{"formula": "B2 NpAs", "xc": "r2SCAN", "band centre from the Fermi level (filled shells, As 4p) [eV]": -2.74}
{"formula": "intermetallic Mg₄Au₅In", "sg": "P4/mmm", "xc": "r2SCAN", "field gradient Vzz (In) [×10²¹ V/m²]": -3.78, "field gradient's asymmetry (In)": 0.00, "quadrupole coupling size (In) [MHz]": 70.6, "highest NQR line (In) [MHz]": 11.8}
{"formula": "hafnium titanium antimonide HfTiSb", "sg": "Pnma", "xc": "r2SCAN", "energy of formation [eV/atom]": -0.59}
{"formula": "intermetallic Cr₄RhIr", "sg": "F4̄3m", "xc": "r2SCAN", "shear modulus [GPa]": 143, "Young's modulus [GPa]": 368, "Poisson ratio": 0.29, "density [g/cm³]": 11.5, "hydrostatic bulk modulus [GPa]": 288, "universal anisotropy index": 0.10}